formula  symmetry  case  functional  result  experimental value
YZrBi  No. 139  (001) facet  r²SCAN+rVV10  work function 2.54 eV  -
cubic cobalt(II) oxide  No. 225  -  r²SCANh  computed E$_{g}$ (direct) 3.22 eV; ρ 6.55 g/cm3; ΔE vs. competing phases 9 meV atom⁻¹  density = 6.45 g/cm³ (cubic, 298 K)